First-principles data

MoW2TaP4 (space group Pmm2) was studied in PET-MAD-S 1.6 (machine-learned potential), where its volume equals 14.8 Å³/atom. V3Mo2 (space group R-3m) (at 12 GPa) was studied in AM05, where its volume equals 13.1 Å³/atom. ZnHf2N (space group P63/mmc) (at 6 GPa) was studied in HSE06, where its volume equals 15.2 Å³/atom. K2GeBr4 (space group C2/m) (+1% biaxial strain in the (001) plane) was studied in r²SCAN, where its volume equals 32.4 Å³/atom. Ni2Pt (space group Cmcm) was studied in PBEsol, where its volume equals 12.1 Å³/atom. Within PET-OMAD-S+D3(BJ) (machine-learned potential), Ga2InAl2As5 (space group Cm) (+1.2% biaxial strain in the (010) plane) is found to have a volume of 23.5 Å³/atom. Within PBEsol, Cu5Ag (space group P4/mmm) (at 10 GPa) is found to have a volume of 11.6 Å³/atom. Within r²SCAN, Pb3GeSn2 (space group P3m1) is found to have a volume of 36.4 Å³/atom. pyrite-type SiN2 was studied in r2SCAN+D3(BJ), where its volume equals 7.2 Å³/atom. Within HSE06, MoC (space group Cmcm) (at 4 GPa) is found to have a volume of 10.7 Å³/atom. Within LDA+SOC, SnGe4Si (space group Imm2) (at 4.5 GPa) is found to have a volume of 22.6 Å³/atom. W3V5 (space group Cmmm) was studied in PBEsol, where its volume equals 13.9 Å³/atom. Within PBEsol, Pb4CdS2Se3 (space group Imm2) is found to have a volume of 35.0 Å³/atom. B2Ga4As3Sb3 (space group P3m1) was studied in LDA, where its volume equals 21.9 Å³/atom. Within rigid-ion Morse (force field), MgCaO2 (space group Pmmn) is found to have a volume of 11.6 Å³/atom. Hg3MgSe2Te2 (space group R3m) was studied in HSE12, where its volume equals 31.5 Å³/atom. Within AM05, SnHgCu2Te2Se2 (space group Fmm2) is found to have a volume of 27.1 Å³/atom. Within r²SCAN, FeK2GeTe4 (space group I-42m) (-0.5% uniaxial strain along [001]) is found to have a volume of 32.8 Å³/atom. Within LDA, Zn2Pt4ScYSr2 (space group C222) is found to have a volume of 20.6 Å³/atom. Within r²SCAN, Li2NaSb (space group R3m) is found to have a volume of 25.0 Å³/atom. Within HSE06, chalcopyrite ZnSiP2 (-3% uniaxial strain along [110]) is found to have a volume of 18.7 Å³/atom. ZrSc2ZnN4 (space group I-4) was studied in r²SCAN, where its volume equals 14.1 Å³/atom. BeZnS2 (space group P-4m2) (-3% biaxial strain in the (001) plane) was studied in PET-OMat-S (machine-learned potential), where its volume equals 16.6 Å³/atom. HfVZnGa (space group F222) was studied in PBEsol, where its volume equals 15.4 Å³/atom.